First-principles data

DFT-r2SCAN run on one N atom replacing one O atom in a-InGaZnO4 at a reduced density of 4.75 g/cm³, at an O site originally bonded to Ga at 1.84 Å, In at 2.04 Å, In at 2.11 Å, Fermi level at the conduction band minimum, against ½N2 and ½O2 (remark: a learned potential made the glass; not checked against measurements, and a related check on crystals missed; a single hole may be bound too weakly; one site in one model) finished: formation energy in charge state 0 = 4.71 eV